ScGeBiTe4, two-dimensional crystal, +1.5% in-plane biaxial strain | hybrid DFT (HSE06) | calculated electronic band gap 1.19 eV
ordered GaAsSe1.5Te1.5 [No. 10] | WC | D(E) averaged from about 0.2 eV below to about 0.2 eV above E_F 0.373 states/eV per atom
Ca3SnF2 [No. 63], pressure: 1 GPa | PET-OMat-S (machine-learned potential) | average volume per atom 22.8 Å³/atom
W (tungsten) [No. 229], uniaxial [110] strain of -1% | hybrid DFT (HSE06) | D(E) averaged from about 0.2 eV below to about 0.2 eV above E_F 0.283 states/eV per atom | average electron speed at the Fermi level 10.27 10⁵ m/s